First-principles data

Crystal  Space group  System  Functional  Remark  Distance from the vacant site to Be (the 4 nearest Be) [Å]
wurtzite beryllium monoxide  P63mc, No. 186  vacant O lattice site, neutral  HSE06  a lower structure may have been missed; this charge state may not be the stable one  1.60